Simulation summary

Crystal, Symmetry, Case, observed, Functional, Remark, Result
Y6Ti17O43, F-43m, -, -, "r2SCAN, with faces that a learned potential relaxed and DFT didn't", -, "formation energy of a 5 nm particle, from slabs that a learned potential relaxed and DFT didn't -3.320 eV per atom"
VIr4Be3, Pmmn, (1 1 1) facet, -, DFT-r2SCAN, -, surface energy 2.95 J/m²
Tl2SrCdF6, Pmma, -, -, DFT-HSE06, -, calculated least direct gap 4.29 eV
Al4Sb2Te3, Imm2, hydrogen interstitial, -, "the study of a defect (r2SCAN+rVV10, against HSE06's band edges)", -, "defect's formation energy in mid-gap, under the growth that favours it 1.25 eV"
langasite-type Ca3Al3NbSi2O14, -, (11-21) facet, -, DFT-r2SCAN, -, surface energy 1.22 J/m²
bismuth indate, R3c, -, -, DFT-r2SCAN, -, energy of formation -1.54 eV per atom
epsilon-Bi2O3, Pccn, -, Bi2O3 (P21/c): band gap 2.8 eV (approximate), DFT-HSE06, -, calculated band gap 3.26 eV
CaCeV2O8, I-4m2, -, -, DFT-HSE06, -, net moment 0.00 μB per atom
KNa2Cu2AgP2, C2/m, "temperature: 700, phases: crystal", -, DFT-r2SCAN, -, "volume of the crystal at 700 K, by ab initio dynamics 21.91 Å³ per atom"
MgHfSe3, P-31m, -, -, DFT-r2SCAN, -, calculated least direct gap 1.84 eV
Ga18Se17, C2/m, "(0 0 1) facet, slab: large", -, the study of adsorption in HSE06+D4 (starting from r2SCAN+rVV10's structures), at this coverage, adsorption energy of H by HSE06+D4 0.27 eV
In3GaO6, R3, -, -, DFT-r2SCAN, -, bulk modulus 186 GPa